Simulation summary

HSEsol predicts that Li2MgS3SeZr (Pm) has a calculated bandgap energy of 1.35 eV.

r2SCAN+rVV10 gives S6Sn2W (C2/m) (-2% uniaxial strain along [010]) a calculated bandgap energy of 0.00 eV.

PBEsol+DMFT gives Co7CuMoTa3 (P3m1) a calculated bandgap energy of 0.00 eV.

PBEsol gives Na2CdSiSeS3 (Cmm2) a calculated bandgap energy of 2.26 eV.

PBEsol predicts that Nb7Si (I4/mmm) has a calculated bandgap energy of 0.00 eV.

r2SCAN gives NbTe4 (P4/mcc) (+1.5% uniaxial strain along [001]) a calculated bandgap energy of 0.00 eV. As measured, unstrained NbTe4 (P4/mcc) has a band gap of 0 eV (metallic, no gap).

rVV10 predicts that Kr (Fm-3m) has a calculated bandgap energy of 6.75 eV. In experiments on Kr (solid, Fm-3m), the band gap is 11.7 eV (20 K, optical absorption).

HSE06 gives Pb2SnTe4Zn (P2/m) a calculated bandgap energy of 0.00 eV.

LDA predicts that C10H6N2O2 (P-1) has a calculated bandgap energy of 1.84 eV.

WC predicts that Cd6O8Ti (Fm-3m) has a calculated bandgap energy of 0.17 eV.

HSE06 predicts that LiAgC2 (P-6m2) (+3% biaxial strain in the (0001) plane, other dimensions held) has a calculated bandgap energy of 2.68 eV.

r2SCAN gives Cd2Si (Fm-3m) a calculated bandgap energy of 0.00 eV.

r2SCAN gives Au3Pd4V (Fmmm) (-2% biaxial strain in the (001) plane) a calculated bandgap energy of 0.00 eV.

HISS predicts that Pd3Sc2Si4Zn (P-4m2) (on the lattice of Y2Pd3ZnSi4) has a calculated bandgap energy of 0.00 eV.

HSE06 gives ordered PtSe0.125S0.875 (P1) (-1.6% uniaxial strain along [010]) a calculated bandgap energy of 1.13 eV.

HSE06+D3 gives C4H4I2 (P-1) a calculated bandgap energy of 3.66 eV.

PBEsol gives PdPt2Si4 (R-3m) a calculated bandgap energy of 0.00 eV.

r2SCAN predicts that As3Ga8P4Sb (P3m1) (+2% uniaxial strain along [11-20]) has a calculated bandgap energy of 0.00 eV.

DD-RSH-CAM predicts that Cs3F6Rh (Fm-3m) has a calculated bandgap energy of 9.01 eV.

BEEF-vdW gives SrZn2F6 (C2/m) a calculated bandgap energy of 4.70 eV.

PBEsol+SOC gives AgI3 (R-3m) (at 6 GPa) a calculated bandgap energy of 0.00 eV.

PBEsol predicts that Bi2NiRuTi2 (I-42d) (on the lattice of Zr2RuNiBi2) has a calculated bandgap energy of 0.35 eV.

HSE06 predicts that MgZnSn2P4O16 (C2/m) (+3% biaxial strain in the (001) plane, other dimensions held) has a calculated bandgap energy of 4.46 eV.

optB86b-vdW predicts that C4H5N3Se5 (P-1) has a calculated bandgap energy of 0.86 eV.

DD-r2SCANH gives C2H12Ga2N2 (P21/c) (+2.25% shear strain between [001] and [010]) a calculated bandgap energy of 7.82 eV.

HISS gives Al2CuNi3 (P3m1) (+1.2% biaxial strain in the (11-20) plane) a calculated bandgap energy of 0.00 eV.

HSE06+D3(BJ) predicts that BGa3N2Sb2 (Pm) has a calculated bandgap energy of 0.00 eV.

PBEsol predicts that CuSnU (P63/mmc) (+2% biaxial strain in the (0001) plane) has a calculated bandgap energy of 0.00 eV. Measurements on unstrained CuSnU (CaIn2 type, P63/mmc) find a band gap of 0 eV (a metal, no gap).

LDA predicts that S6Ti2W (P-6m2) has a calculated bandgap energy of 0.00 eV.

HSE06 predicts that NbNi5 (C2/m) has a calculated bandgap energy of 0.00 eV.

HSE12s gives Cs2PdF3Br (Amm2) (-1.5% biaxial strain in the (001) plane) a calculated bandgap energy of 3.76 eV.

r2SCAN+D3(BJ) gives S2Se2SnW (R3m) (at 1.5 GPa) a calculated bandgap energy of 0.00 eV.